First-principles data

A surface Al atom (bonded to 8 Al, and to O of the adsorbate; 0.2 Å above the adsorbate-free surface's top heavy atom; one of 2 alike) beside reacted RuO4 (split into O3Ru (on Al) and O (on Al)) on bare Al(111) surface (coverage 0.91 per nm²) was studied in r2SCAN on r2SCAN+rVV10 geometries (remark: other products may be lower), where its Al Bader charge (ground state) equals 0.77 e and its Bader charge of Al with the core hole (hole charge included) equals -0.31 e.
An Al atom (bonded to 1 O at 1.87 Å and 7 Ti at 2.74 to 3.10 Å; 3.2 Å from the defect's centre; in the electrode's outer plane) at La on Ti's site (0.5 Å outside the electrode's outer plane) in a stack of Ti3AlC(001)/m-HfO2(001)/Ti3AlC(001) MIM structure was studied in r²SCAN (remark: one small model of the interface; atoms move off their sites; the stack's own moments are left out), where its Al Bader charge (ground state) equals -0.38 e.